Simulation summary

AlB2-type scandium diboride (P6/mmm, hexagonal), (10-10) single crystal, transport along [-12-10], fully diffuse surface scattering (p = 0) by r²SCAN + a Boltzmann size-effect model (remark: not checked against measurements; its bulk resistivity comes from a calculation that missed its lab check) => electrical resistivity at T = 295 K for a square cross-section interconnect line with 5 nm width 27.0 μΩ cm, electrical resistivity at T = 295 K for a square cross-section interconnect line with 10 nm width 17.5 μΩ cm, electrical resistivity at T = 295 K for a square cross-section interconnect line with 20 nm width 12.7 μΩ cm
substitutional F on the O site in amorphous In-Ga-O (In:Ga = 1:5), on a threefold-coordinated O site with Ga (1.87, 1.94 Å) and In (2.16 Å) neighbors in the pristine host by HSE06 (relaxed in HSE06) (remark: a learned potential made the glass; not checked against measurements; one site in one model) => ΔE for filling V_O with ½F2 (q = 0 → +1, EF = E_CBM, negative if favorable) -3.96 eV, ΔE for filling V_O with ½F2 (q = +2 → +1, EF = E_CBM, negative if favorable) -4.92 eV
CaF2 (Fm-3m), vacancy of Ca next to interstitial F, charge -1 by r2SCAN (remark: such values missed their lab check, which had only other elements) => mean initial-state Ca 2p binding energy shift of 2 atoms at 3.7 Å from the defect centre, relative to the pristine crystal -0.40 eV, mean initial-state Ca 2p binding energy shift of 4 atoms at 3.8 Å from the defect centre, relative to the pristine crystal -0.62 eV
free-standing wurtzite (P6_3mc) ZnO(11-20) slab with 10 cation layers, with 1 adsorbed HCl per face in a 29 Å² surface unit cell by r²SCAN+rVV10 (remark: not checked against measurements) => mean d(cation–Cl) for 1-coordinate Cl at the surface 2.23 Å, average net Bader charge of Cl with 1 cation neighbor at the surface -0.64 e, average bond length of 3-fold coordinated surface O 1.88 Å, mean Bader charge of 3-coordinate oxygen at the surface -1.23 e, average metal–OH bond length of surface μ_3-OH 2.02 Å, average q_Bader of surface OH bound to 3 cations -0.65 e
scission of surface-bound CCC into surface-bound C2 and a carbon adatom on the Si termination of TaSi2(10-12) by rev-vdW-DF2 (remark: not checked against measurements; the surface itself rearranges) => ΔE_rxn (species adsorbed separately) 0.87 eV
α-alumina, ruthenium at an interstitial site (Ru_i), net magnetization 1 μB (q = +1), 2 μB (q = 0) by DD-r²SCAN (remark: the spin is unsure; such values missed their lab check) => FWHM at 0 K of the luminescence from electron capture by a centre of charge +1 0.86 eV, photoluminescence linewidth at 0 K for recombination of a valence-band hole with the defect in charge state 0 0.77 eV
amorphous In-Ga-O with In:Ga = 2:1, O atom (of a hydroxyl; neighbours Ga at 1.91 Å (which has 4 O), Ga at 1.95 Å (5 O); H at 1.016 Å; 1.02 Å from the defect) at interstitial H (charge +1; as a hydroxyl; nearest metals Ga at 2.3 Å, Ga at 2.5 Å, In at 2.7 Å, In at 3.1 Å and In at 3.3 Å) by r²SCAN ΔSCF (remark: a learned potential made the glass; includes a lasting rearrangement of the glass; without the cell's charged background, about 0.2 eV higher per unit of positive charge) => O 1s core-level shift (CLS) from the mean O binding energy in the pristine film 1.12 eV
inward diffusion of H at the Ni-terminated δ-Ni2Si(100) surface, axes b < a < c, 1.9 H atoms/nm², from its most stable site on the surface to that up to 2.15 Å deep, no tunneling by r²SCAN+rVV10 + harmonic transition-state theory on rescaled rev-vdW-DF2 geometries and vibrations (remark: not checked against measurements) => decadic logarithm of the 200 °C rate coefficient in s⁻¹ 1.3, decadic logarithm of the 300 °C rate coefficient in s⁻¹ 3.3, decadic logarithm of the 400 °C rate coefficient in s⁻¹ 4.7
amorphous In-Ga-O with In:Ga = 1:1, O atom (bonded to 2 Ga; 3.32 Å from the defect) at an O vacancy holding one H (charge -1; as H on metal; the missing O was bonded to 3 In; nearest metals In at 1.6 Å, In at 2.1 Å, Ga at 3.1 Å, In at 3.5 Å and In at 3.6 Å) by r2SCAN (remark: not checked against measurements; a learned potential made the glass; it may ionize in a larger cell; metals trap two of the electrons, and in HSE06 such forms are almost never as stable as charge +1; without the cell's charged background, about 0.2 eV higher per unit of positive charge; with the core hole its sign may differ) => initial-state chemical shift of the O 1s binding energy from its mean in the defect-free film 0.05 eV, defect-induced initial-state shift in the O 1s binding energy of the same atom 0.36 eV
aqueous cleavage of the Si-O bond of Si(OH)2-O in the ring Si(OH)2O(Si(OH)2O)3 (a cluster model of SiO2) by acid hydrolysis with H3O⁺, 3 additional explicit water molecules, 1 M etchant, associative mechanism by PBE0-D3(BJ)/SMD//B3LYP-D4 (remark: this method missed its lab check; probably too high, as the hydronium must stay beside the bond) => relative Gibbs energy of the pre-reactive complex (25 °C, separated reactants as zero) 7.0 kJ/mol, free energy of intermediate 1 (adduct) at 25 °C with respect to the separated reactants 68.1 kJ/mol, G_rel of intermediate 2 (adduct, 25 °C, reference: reactants at infinite separation) 80.2 kJ/mol, ΔG‡ for Si-O cleavage with H transfer via TS3 measured from the separated reactants at 25 °C 84.1 kJ/mol, ΔG of the product complex vs. separated reactants (25 °C) 30.0 kJ/mol
A-lanthanum oxide, substitutional hafnium impurity at the lanthanum site (Hf_La), chemical potentials referenced to the elemental phases by r²SCAN with HSE06 band edges (remark: not checked against measurements) => midgap formation energy -0.21 eV, defect charge state q (EF at midgap) 1 e
amorphous Si3N4 film surface with NH2 and NH site densities of 4.3 and 4.3 nm⁻², respectively, reaction [CHO2]* + MoO2Cl2 → Cl* + [CHO2]MoO2Cl at a full inhibitor layer of HCOOH (bound by HCOOH + NH2* → CHO2* + NH3; 4.3 per nm²), less one molecule per cell,, 1.16 nm² supercell by r²SCAN+rVV10 (remark: an unconfirmed saddle; one patch of a glass that a learned potential made; the slab has a lower form) => Mo–O distance of the forming or breaking bond in the activated complex 3.79 Å, Cl–Si distance of the forming or breaking bond in the activated complex 2.18 Å, Mo–Cl distance of the forming or breaking bond in the activated complex 2.89 Å, O–Si distance of the forming or breaking bond in the activated complex 2.42 Å
amorphous InGaZnO4 of low density (5.53 g/cm³), O atom (bonded to 2 Ga and 2 Zn at 1.91 to 2.16 Å), defect-free, quenched sample 4 by LAK on r²SCAN geometries (remark: such values missed their lab check; a learned potential made the glass) => ¹⁷O QCC (C_Q) 3.56 MHz
F⁻-induced Y–O bond scission in the Y2O3 model cluster YF2(H2O)-OY(OH)2(H2O) in water, 3 additional explicit waters, etchant concentration 1 mol/L, via initial coordination of the entering group to the metal by LC-ωPBE-D3(BJ)/SMD//B3LYP-D4 (remark: this method missed its lab check; the change with temperature is unreliable; the metal has fewer neighbors than in many solids, so may react far more easily than its film; the metal may hold too few waters; ωB97M-V's barriers on metals are below measured ones; forms with a further bridge, which can be much lower, were left out) => log10 k (Eyring, per bond, k in s⁻¹, 80 °C, 1 M etchant) 6.4
Zn-Zr codoped zincblende GaN with 4.17% and 4.17% of the cations replaced, respectively, zero stress, one Ga44Zn2Zr2N48 special quasirandom structure (SQS) by r²SCAN+rVV10 => mean qB(Ga) 1.65 e, mean qB(Zr) 2.29 e, mean qB(Zn) 1.10 e, mean qB(N) -1.65 e
wurtzite-type GaN with yttrium substituted on 50% of the cation sites, 0 GPa, one Ga24Y24N48 quasirandom supercell, spatially uniform +P to −P switching through P6_3/mmc by LDA (remark: the same calculation in r2SCAN+rVV10 missed its lab check; real films switch at far lower fields) => intrinsic coercive field from max. dE/dP along the path, forward switching 13.4 MV/cm, intrinsic coercive field from the maximum slope of the switching path, backward 13.5 MV/cm